[r2SCAN+rVV10] BaPb₂S₃ (barium lead sulfide) (Imm2): density = 6.24 g/cm³, cohesive energy = 4.19 eV/atom
[r2SCAN meta-GGA] Co₂GeO₆ (C2/m): density = 5.64 g/cm³, cohesive energy = 4.67 eV/atom
[r2SCAN meta-GGA] VWP (vanadium tungsten phosphide) (Pnma): density = 11.15 g/cm³, energy above competing phases = 134 meV/atom, cohesive energy = 5.83 eV/atom, states at Fermi level = 0.72 per eV per atom
[r2SCAN+rVV10] Y2WO6 (P212121): density = 6.56 g/cm³, energy above competing phases = 22 meV/atom, cohesive energy = 7.15 eV/atom [experimental value: Y2WO6 (P21/m): density 6630 kg/m³]
[r2SCAN meta-GGA] KSb₃Te₂ (P-3m1): density = 5.41 g/cm³, energy above competing phases = 84 meV/atom, cohesive energy = 2.50 eV/atom
[r2SCAN+rVV10] KInSe₂ (potassium indium selenide) (I-42d): density = 4.11 g/cm³, cohesive energy = 3.30 eV/atom
[r2SCAN meta-GGA] Ni2RuBe2 (I4/mmm): density = 7.90 g/cm³, energy above competing phases = 183 meV/atom, cohesive energy = 4.83 eV/atom, states at Fermi level = 0.76 per eV per atom
[DFT (PBEsol)] intermetallic DyRhBi (F-43m): density = 11.14 g/cm³, states at Fermi level = 1.01 per eV per atom
[rev-vdW-DF2] intermetallic Li₃Al₂ (R-3m): density = 1.55 g/cm³, energy above competing phases = -7 meV/atom, states at Fermi level = 0.20 per eV per atom
[r2SCAN+rVV10] Cs₂ZrH₄F₂ (I4/mmm): density = 3.37 g/cm³, energy above competing phases = 182 meV/atom, cohesive energy = 3.41 eV/atom
[r2SCAN meta-GGA] ZrSeS (P3m1): density = 4.40 g/cm³, energy above competing phases = 0 meV/atom, cohesive energy = 5.41 eV/atom
[r2SCAN meta-GGA] Bi₂O₂BrCl₃ (Cm): density = 5.78 g/cm³, energy above competing phases = 26 meV/atom, cohesive energy = 2.99 eV/atom
[r2SCAN+rVV10] NaBiTi2O6 (R3): density = 6.06 g/cm³, energy above competing phases = 11 meV/atom, cohesive energy = 5.76 eV/atom [experimental value: Na0.5Bi0.5TiO3 (alloy, rhombohedral perovskite, R3c): density 6.01 g/cm³ (ceramic, X-ray density, powder XRD Rietveld)]
[r2SCAN meta-GGA] LiAsP₂O₇ (P2₁): density = 2.89 g/cm³, energy above competing phases = 28 meV/atom, cohesive energy = 4.94 eV/atom
[DFT (PBE)] ZnNi(CN)₄ (I-4m2): density = 1.61 g/cm³, energy above competing phases = 269 meV/atom, cohesive energy = 5.63 eV/atom
[r2SCAN+rVV10] KP8 (P-1): density = 1.99 g/cm³, energy above competing phases = 43 meV/atom, cohesive energy = 3.42 eV/atom
[r2SCAN+rVV10] SnPo (R-3m): density = 7.65 g/cm³, energy above competing phases = 5 meV/atom, cohesive energy = 3.11 eV/atom, states at Fermi level = 0.07 per eV per atom
[r2SCAN meta-GGA] AcBO₃ (P2₁/m): density = 6.78 g/cm³, energy above competing phases = 16 meV/atom, cohesive energy = 7.00 eV/atom
[r2SCAN meta-GGA] CaPbHgO₄ (calcium lead mercury oxide) (P2/m): density = 8.68 g/cm³, energy above competing phases = 37 meV/atom, cohesive energy = 3.87 eV/atom
[r2SCAN meta-GGA] CsAu(OH)2 (P1): density = 5.09 g/cm³, energy above competing phases = 50 meV/atom, cohesive energy = 3.43 eV/atom
[DFT (PBEsol)] TiAl3-type TaGa₃: density = 10.52 g/cm³, states at Fermi level = 0.20 per eV per atom
[r2SCAN meta-GGA] IrPS (P2₁3): density = 9.31 g/cm³, energy above competing phases = 14 meV/atom, cohesive energy = 5.36 eV/atom [experimental value: IrPS (pyrite type): density 9.4 g/cm³ (298 K, X-ray density)]
[r2SCAN meta-GGA] PaCuP₂ (protactinium copper phosphide) (P3m1): density = 7.15 g/cm³, cohesive energy = 5.03 eV/atom
[r2SCAN meta-GGA] intermetallic Sc₂Zr₂MoTc₇ (R3m): density = 8.55 g/cm³, energy above competing phases = 28 meV/atom, cohesive energy = 6.04 eV/atom, states at Fermi level = 0.95 per eV per atom
[r2SCAN meta-GGA] TlAgBe2Te4 (I-4): density = 6.21 g/cm³, energy above competing phases = 42 meV/atom, cohesive energy = 2.99 eV/atom
[DFT (PBE)] TaNbSe6 (P21/m): density = 6.55 g/cm³, energy above competing phases = 24 meV/atom, cohesive energy = 4.51 eV/atom, states at Fermi level = 0.25 per eV per atom
[DFT (PBE)] BaCeRh₂P₂ (barium cerium rhodium phosphide) (P-3m1): density = 7.05 g/cm³, energy above competing phases = 68 meV/atom, cohesive energy = 5.19 eV/atom, states at Fermi level = 0.59 per eV per atom
[r2SCAN+rVV10] Tl₂Nb₃S₆ (thallium niobium sulfide) (R32): density = 6.16 g/cm³, energy above competing phases = -4 meV/atom, cohesive energy = 5.11 eV/atom, states at Fermi level = 0.27 per eV per atom
[r2SCAN meta-GGA] PdAg4Cd2In2 (Fmmm): density = 9.81 g/cm³, energy above competing phases = 69 meV/atom, cohesive energy = 2.63 eV/atom, states at Fermi level = 0.24 per eV per atom
[r2SCAN meta-GGA] Ca₂RuH₄ (calcium ruthenium hydride) (I4/mmm): density = 3.47 g/cm³, energy above competing phases = 46 meV/atom, cohesive energy = 3.39 eV/atom, states at Fermi level = 0.02 per eV per atom
[DFT (PBE)] intermetallic SrYbIn₂Sn₂ (P-6m2): density = 6.50 g/cm³, energy above competing phases = 45 meV/atom, cohesive energy = 2.82 eV/atom, states at Fermi level = 0.24 per eV per atom
[r2SCAN+rVV10] Cs₂NaRhCl₆ (cesium sodium rhodium chloride) (Fm-3m): density = 3.79 g/cm³, energy above competing phases = -4 meV/atom, cohesive energy = 3.44 eV/atom